With transition-state theory on HSE06-D3(BJ)//r2SCAN+rVV10, we obtain for the reaction Ru(C6H6)(chd) → Ru(C6H6)* + chd (with further changes of bonds; Ru(C6H6)(chd) = (benzene)(1,3-cyclohexadiene)ruthenium) on amorphous SiO2 with 4.1 OH per nm² (1.45 nm² cell, gas at 10 Pa) (remark: r2SCAN+rVV10 missed its lab check on sticking probabilities; a lower path may exist; one patch of a glass that a learned potential made; other bonds change too; the products lie above the transition state; the slab has a lower form) an Arrhenius activation energy for reaction from the adsorbed state (250 °C) of 1.74 eV, a log10 of the surface reaction rate constant relative to the adsorbed state, k in s⁻¹, T = 250 °C of -4.0 and a log10 γ (γ = reaction probability per collision) at 250 °C of -11.7.